{"formula": "TiWCN", "sg": "No. 160", "xc": "MS2", "formation energy from the elements [eV atom⁻¹]": -0.67}
{"formula": "NbFe₆Si₆", "sg": "No. 191", "xc": "SevenNet-0 (machine-learned potential)", "formation energy from the elements [eV atom⁻¹]": -0.49}
{"formula": "Ag₃In₃PbSb", "sg": "No. 6", "xc": "LAK", "remark": "doubtful: it includes the strain energy of another functional's geometry", "formation energy from the elements [eV atom⁻¹]": 0.10}
{"formula": "Ni3Sn", "sg": "Fm-3m", "xc": "MACE-MPA-0 (machine-learned potential)", "formation energy from the elements [eV atom⁻¹]": -0.13, "experimental value": "Ni3Sn (P63/mmc): formation enthalpy -97.3 kJ/mol (298 K)"}